Simulation summary

NaBiS2 in Cm | mBEEF (remark: doubtful: it includes the strain energy of another functional's geometry) | energy relative to the R3m order with 40% unlike pairs: 70.86 meV/atom
Al1 As5 B2 Ga2 in R3m, R3m configuration, 10% heteroatomic pairs | HSE06 | energy relative to the R3m order with 40% unlike pairs: 1.363 meV/atom